Calculated properties

Crystal; Space group; Case; Method; Remark; Result; measured
InScN2; P3m1; -; PBEsol; -; "a 3.536 Å; unit-cell edge length c 5.461 Å; density ρ 5.274 g cm⁻³; average distance from each atom to its closest neighbor 2.111 Å"; -
rock-salt GeTe; -; -; PBE; -; "a 5.998 Å; density ρ 6.165 g cm⁻³; average distance from each atom to its closest neighbor 2.999 Å"; a = 6 Å (cubic rock-salt), density = 6.14 g/cm³ (halite)
Ho2Mn12P7; P-6; -; PBE; -; "a 9.272 Å; unit-cell edge length c 3.592 Å"; -
Ti4C3N; R-3m; (0001) biaxial strain, ε = -0.75%; PBE; -; "a 3.029 Å; unit-cell edge length c 29.97 Å; density ρ 5.053 g cm⁻³; average distance from each atom to its closest neighbor 2.132 Å; shortest N–neighbor distance in the first coordination shell 2.162 Å; maximum distance from N to its first-shell neighbors 2.162 Å"; -
Ni2Zr3CoSi3; P3m1; -; PBE; -; "a 3.964 Å; unit-cell edge length c 11.10 Å; density ρ 5.873 g cm⁻³; average distance from each atom to its closest neighbor 2.476 Å; shortest Si–neighbor distance in the first coordination shell 2.419 Å; maximum distance from Si to its first-shell neighbors 2.911 Å"; -
TiVCN; P4/mmm; uniaxial strain ε = +1% along [001]; PBEsol; -; "a 2.959 Å; unit-cell edge length c 4.184 Å; density ρ 5.660 g cm⁻³; average distance from each atom to its closest neighbor 2.092 Å; shortest C–neighbor distance in the first coordination shell 2.092 Å; maximum distance from C to its first-shell neighbors 2.092 Å"; -
ZnMgO2; Pmc2_1; -; PBE; -; "a 3.305 Å; lattice constant b 5.677 Å; unit-cell edge length c 5.233 Å; density ρ 4.116 g cm⁻³; average distance from each atom to its closest neighbor 1.988 Å"; -
Ga2In2SSe3; P3m1; -; PBE+D3(BJ); -; "a 3.852 Å; unit-cell edge length c 16.24 Å; density ρ 5.078 g cm⁻³; average distance from each atom to its closest neighbor 2.536 Å"; -
LiNbO3-type TaLiO3; -; -; PBEsol; -; "a 5.144 Å; unit-cell edge length c 13.78 Å; density ρ 7.442 g cm⁻³; average distance from each atom to its closest neighbor 1.945 Å; shortest Ta–neighbor distance in the first coordination shell 1.922 Å; maximum distance from Ta to its first-shell neighbors 2.058 Å"; a = 5.143 Å (298 K), density = 7.45 g/cm³ (3m, single crystal)
CrTi4C5; C2/m; -; PBE; -; "a 5.237 Å; lattice constant b 3.041 Å; unit-cell edge length c 12.46 Å; cell angle beta (conventional cell) 98.10 degrees"; -
InSc6YN8; C2/m; 6 GPa; PBE; -; "a 10.17 Å; lattice constant b 4.558 Å; unit-cell edge length c 9.059 Å; density ρ 5.170 g cm⁻³; average distance from each atom to its closest neighbor 2.228 Å; shortest Sc–neighbor distance in the first coordination shell 2.187 Å"; -
WMoGe2Si2; Cmmm; -; PBE; -; "a 4.649 Å; lattice constant b 8.078 Å; unit-cell edge length c 4.640 Å; density ρ 9.171 g cm⁻³; average distance from each atom to its closest neighbor 2.644 Å; shortest Mo–neighbor distance in the first coordination shell 2.663 Å"; -
CoRuSi4; R-3m; 4.5 GPa; PBEsol; -; "a 3.712 Å; unit-cell edge length c 20.07 Å; density ρ 5.665 g cm⁻³; average distance from each atom to its closest neighbor 2.285 Å; shortest Si–neighbor distance in the first coordination shell 2.234 Å; maximum distance from Si to its first-shell neighbors 2.706 Å"; -
Sn3S2Se4; P3m1; -; PBE+D3(BJ); -; "a 3.783 Å; unit-cell edge length c 17.82 Å; density ρ 5.536 g cm⁻³; average distance from each atom to its closest neighbor 2.672 Å"; -
Sn2S3Se; Cm; 3 GPa; r²SCAN+D3(BJ); -; "a 23.66 Å; lattice constant b 3.662 Å; unit-cell edge length c 6.336 Å; density ρ 5.179 g cm⁻³; average distance from each atom to its closest neighbor 2.574 Å; shortest Se–neighbor distance in the first coordination shell 2.660 Å"; -
Sn4Ir3Fe; R3; (0001) biaxial strain, ε = +2.4%; PBEsol; not the ground state; "a 7.443 Å; unit-cell edge length c 8.555 Å; density ρ 13.44 g cm⁻³; average distance from each atom to its closest neighbor 2.650 Å; shortest Ir–neighbor distance in the first coordination shell 2.652 Å; maximum distance from Ir to its first-shell neighbors 3.457 Å"; -
MoWO6; P4cc; -; r2SCAN; -; "a 5.197 Å; unit-cell edge length c 8.036 Å; density ρ 5.750 g cm⁻³; average distance from each atom to its closest neighbor 1.812 Å; shortest Mo–neighbor distance in the first coordination shell 1.707 Å; maximum distance from Mo to its first-shell neighbors 1.895 Å"; -
Li6EuAl6; C2/m; -; PBE+U; -; "a 10.88 Å; lattice constant b 9.351 Å; unit-cell edge length c 5.266 Å; cell angle beta (conventional cell) 118.6 degrees"; -
PbCdSSe; R3m; -; PBEsol; -; "a 4.067 Å; unit-cell edge length c 19.89 Å; density ρ 7.528 g cm⁻³; average distance from each atom to its closest neighbor 2.809 Å; shortest Se–neighbor distance in the first coordination shell 2.832 Å; maximum distance from Se to its first-shell neighbors 3.002 Å"; -
InAlTe3; P63/mmc; at 6 GPa; PBE; -; "a 4.422 Å; unit-cell edge length c 17.06 Å; density ρ 6.030 g cm⁻³; average distance from each atom to its closest neighbor 2.712 Å; shortest Al–neighbor distance in the first coordination shell 2.553 Å; maximum distance from Al to its first-shell neighbors 2.739 Å"; -
Zn6Mn7Ge2; Fd-3m; -; PBE; -; a 11.96 Å; -
In2CTe; R3m; (0001) biaxial strain, ε = +1%; PBE; -; "a 4.053 Å; unit-cell edge length c 22.00 Å; density ρ 5.878 g cm⁻³; average distance from each atom to its closest neighbor 2.402 Å; shortest In–neighbor distance in the first coordination shell 2.201 Å; maximum distance from In to its first-shell neighbors 2.365 Å"; -
Rh3Fe6Nd3Si5; P-62m; -; PBE; -; "a 9.707 Å; unit-cell edge length c 3.031 Å"; -
InAg; C2/m; (001) biaxial strain, ε = -3.6%; r2SCAN; -; "a 4.926 Å; lattice constant b 3.436 Å; unit-cell edge length c 5.018 Å; density ρ 9.224 g cm⁻³; average distance from each atom to its closest neighbor 2.878 Å; shortest Ag–neighbor distance in the first coordination shell 2.878 Å"; -